First-principles data

Task: estimate the r²SCAN on HSE06 geometries result for the vacancy–Be complex (V_N–Be_Al) in w-aluminium nitride (charge +1, spin 1/2, about Cs symmetry, nucleus: N with 4 Al at 1.85 to 1.91 Å, 1.85 Å from the atom with the most spin, mean of 2 alike) (remark: in a test radical the isotropic part was over 25% off the all-electron value).
Answer: ¹⁴N Fermi contact hyperfine constant 6.46 MHz and ¹⁴N anisotropic hyperfine constant b (A∥ = a + 2b) 1.60 MHz

Task: estimate the hybrid DFT (HSE06) result for the Li–As complex (Li_Ga–As_N) in α-gallium mononitride (charge -1, spin 1/2, about C3v symmetry, nucleus: N with 3 Ga at 1.89 to 1.90 Å and 1 Li at 1.96 Å, 3.05 Å from the atom with the most spin, mean of 3 alike).
Answer: ¹⁴N Fermi contact hyperfine constant 14.1 MHz, ¹⁴N anisotropic hyperfine constant b (A∥ = a + 2b) 4.45 MHz, e²Qq/h (¹⁴N) -1.83 MHz, nuclear quadrupole coupling asymmetry η 0.21, Voronoi spin population of the atom 0.087 electrons and local s-channel spin population (PAW-sphere projection) 0.006 electrons

Task: estimate the r²SCAN on HSE06 geometries result for a substitutional Si impurity at the B site in cubic boron nitride (charge 0, spin 1/2, about C3v symmetry, nucleus: N with 4 B at 1.55 to 1.57 Å, 3.94 Å from the atom with the most spin, mean of 3 alike) (remark: this charge is never the stable one; the cell is far too small for this state; in a test radical the isotropic part was over 25% off the all-electron value).
Answer: ¹⁴N Fermi contact hyperfine constant 16.0 MHz and ¹⁴N anisotropic hyperfine constant b (A∥ = a + 2b) 0.01 MHz

Task: estimate the PBEsol on HSE06 geometries result for the Mg–B complex (Mg_Si–B_Si) in β-trisilicon tetranitride (charge -2, spin 1/2, about Cs symmetry, nucleus: N with 1 B at 1.60 Å and 2 Si at 1.72 to 1.73 Å, 2.52 Å from the atom with the most spin, mean of 2 alike).
Answer: ¹⁴N Fermi contact hyperfine constant 5.97 MHz, ¹⁴N anisotropic hyperfine constant b (A∥ = a + 2b) 2.69 MHz, e²Qq/h (¹⁴N) -2.27 MHz and Voronoi spin population of the atom 0.049 electrons